DFT results

Within DFT-r2SCAN, palladium replacing copper (PdCu) (site 1 of 2) in AgCu$_6$In (space group P$\bar{6}$m2) (1-in-18 replacement) is found to have a cell parameter a of 5.364 Å, a cell parameter along the c axis of 4.316 Å, a doped-site bond distance d$_{avg}$, averaged over the 12 nearest neighbours of 2.696 Å and a per-atom volume change ΔV/V$_0$ of 1.118 %.